amorphous InGaZnO4 (cooled at 3 K/ps), O atom (bonded to 1 In, 1 Ga and 2 Zn at 1.86 to 2.22 Å), defect-free, quenched sample 5 / r²SCAN (remark: such values missed their lab check; a learned potential made the glass) / ¹⁷O quadrupole coupling C_Q (eQV_zz/h) 1.91 MHz / electric field gradient asymmetry parameter 0.57